First-principles data

[HSE06] Ba2SiSb4 (C2/m) (remark: without spin-orbit coupling): theoretical band-gap energy = 0.06 eV